DFT results

orthorhombic tridymite (SiO2) in C2221, (110) surface, 4.4 Å film by PBEsol+D3(BJ) (remark: doubtful: it includes the strain energy of another functional's geometry) -> specific surface energy 0.75 J/m² [experimental value: SiO2 (phase not stated): mean surface energy = 0.307 J/m² (silica)]
Bi2GeTe4 in R-3m, two-dimensional crystal, 1 monolayer by DFT (PBEsol) -> electron affinity 4.28 eV
tetragonal cesium superoxide (001) surface in I4/mmm, thickness t = 14.3 Å by DFT (PBE) -> specific surface energy 0.12 J/m²
CGe5Si2 in P3m1, -0.5% biaxial strain in the (0001) plane, indexed on the ordered cell by PW91 -> average DOS within approximately ±0.4 eV of the Fermi level 0.105 states/eV per atom
aluminum antimonide in R-3m by DFT-LDA (remark: doubtful: it includes the strain energy of another functional's geometry) -> enthalpy of formation 0.18 eV atom⁻¹ [experimental value: AlSb (cubic, F-43m): formation enthalpy = -50.2 kJ/mol (298 K)]
CN2Ti2V (10-10) surface in P-3m1, thickness t = 7.8 Å by vdW-DF-cx (remark: doubtful: it includes the strain energy of another functional's geometry) -> specific surface energy 3.23 J/m²
Ga2AlSb3 in P3m1, neutral Al vacancy, 24-atom cell by DFT (PBE) -> mean radial displacement of the defect's first coordination shell (positive outward) -0.274 Å, largest displacement of a host atom 0.357 Å
Ge2SiSn3 (11-20) surface in P3m1, H-passivated thin film, t = 4.3 Å by DFT (PBEsol) -> nucleus-to-nucleus film thickness excluding hydrogen atoms 2.398 Å, minimum pair distance r_min (H atoms omitted) 2.391 Å